OsOF3 in Aem2 was studied in r²SCAN, where its magnetic moment equals 0.00 μ_B/atom.